Simulation summary

layered hexagonal AlN co-doped with 4.17 cat% Ga and 4.17 cat% Gd, held flat, fully relaxed Al44Ga2Gd2N48 supercell, one special quasi-random structure
functional: r²SCAN+rVV10
effective coordination number of Al: 4.5
mean bond length of Al: 1.949 Å
effective coordination number of Ga: 4.6
mean bond length of Ga: 2.009 Å
effective coordination number of Gd: 4.9
mean bond length of Gd: 2.212 Å

zinc blende Al0.75Sc0.25N with Mg on 8.33% of the cation sites and Ti on 8.33% of the cation sites, stress-free, one quasi-random Al28Sc12Ti4Mg4N48 cell
functional: r²SCAN+rVV10
effective coordination number of Al: 4.0
mean bond length of Al: 1.911 Å
effective coordination number of Sc: 3.9
mean bond length of Sc: 2.065 Å
effective coordination number of Mg: 4.0
mean bond length of Mg: 2.065 Å

layered hexagonal AlN co-doped with 6.25 cat% Mg and 2.08 cat% Mo, held flat, fully relaxed Al44Mg3MoN48 supercell, one special quasi-random structure
functional: r²SCAN+rVV10
effective coordination number of Al: 4.6
mean bond length of Al: 1.946 Å
effective coordination number of Mg: 4.8
mean bond length of Mg: 2.062 Å
effective coordination number of Mo: 4.6
mean bond length of Mo: 1.929 Å

sphalerite-structure AlN:(Be,Si) with 16.7 at.% Be and 16.7 at.% Si relative to all cations, fully relaxed Al32Be8Si8N48 supercell, one special quasi-random structure
functional: r²SCAN+rVV10
effective coordination number of Al: 3.9
mean bond length of Al: 1.876 Å
effective coordination number of Si: 3.9
mean bond length of Si: 1.762 Å
effective coordination number of Be: 3.8
mean bond length of Be: 1.797 Å

sphalerite-structure AlN:(Li,Ta) with 16.7 at.% Li and 16.7 at.% Ta relative to all cations, fully relaxed Al32Li8Ta8N48 supercell, one special quasi-random structure
functional: r²SCAN+rVV10
effective coordination number of Al: 3.8
mean bond length of Al: 1.888 Å
effective coordination number of Ta: 3.9
mean bond length of Ta: 1.939 Å
effective coordination number of Li: 3.7
mean bond length of Li: 2.045 Å

layered hexagonal Al0.75Sc0.25N co-doped with 4.17 cat% Mg and 4.17 cat% Hf, held flat, fully relaxed Al32Sc12Hf2Mg2N48 supercell, one special quasi-random structure
functional: r²SCAN+rVV10
effective coordination number of Al: 4.5
mean bond length of Al: 1.971 Å
effective coordination number of Hf: 4.8
mean bond length of Hf: 2.076 Å
effective coordination number of Sc: 4.9
mean bond length of Sc: 2.110 Å

non-polar orthorhombic (Pbcn) HfO2 with Al on 3.12% of the cation sites and V on 3.12% of the cation sites, stress-free, one quasi-random Hf30AlVO64 cell
functional: r²SCAN+rVV10
effective coordination number of Al: 5.9
mean bond length of Al: 1.952 Å
effective coordination number of Hf: 5.8
mean bond length of Hf: 2.078 Å
effective coordination number of V: 5.0
mean bond length of V: 1.849 Å

HfO2:(Al,Ta) in the polar Pca2₁ phase, on 6.25% and 6.25% of cation sites respectively, film constrained in plane to the (001) net of the polar phase, biaxially strained by +2%, own lowest-energy orientation, alloy modeled by one Hf28Al2Ta2O64 SQS
functional: r²SCAN+rVV10
effective coordination number of Al: 5.8
mean bond length of Al: 1.967 Å
effective coordination number of Hf: 6.4
mean bond length of Hf: 2.125 Å
effective coordination number of Ta: 6.1
mean bond length of Ta: 2.025 Å

vacancy-compensated Zr-doped Al0.75Sc0.25N in the layered hexagonal phase, kept flat, with 6.25% Zr and 2.08% vacancies per cation site, wz (0001) in-plane lattice, ε∥ = +2%, 1 SQS, Al32Sc12Zr3N48
functional: r²SCAN+rVV10
effective coordination number of Al: 4.0
mean bond length of Al: 1.914 Å
effective coordination number of Sc: 4.6
mean bond length of Sc: 2.081 Å
effective coordination number of Zr: 4.6
mean bond length of Zr: 2.076 Å

sphalerite-structure AlN:(Sr,Ge) with 16.7 at.% Sr and 16.7 at.% Ge relative to all cations, fully relaxed Al32Sr8Ge8N48 supercell, one special quasi-random structure
functional: r²SCAN+rVV10
effective coordination number of Al: 3.8
mean bond length of Al: 1.905 Å
effective coordination number of Ge: 3.9
mean bond length of Ge: 1.896 Å
effective coordination number of Sr: 4.0
mean bond length of Sr: 2.375 Å

layered hexagonal (held flat) AlN with Mg on 16.7% of the cation sites and Ti on 16.7% of the cation sites, clamped to the wurtzite phase's (0001) plane at -1% biaxial strain, one quasi-random Al32Mg8Ti8N48 cell
functional: r²SCAN+rVV10
effective coordination number of Al: 3.5
mean bond length of Al: 1.820 Å
effective coordination number of Mg: 3.9
mean bond length of Mg: 1.956 Å
effective coordination number of Ti: 3.8
mean bond length of Ti: 1.885 Å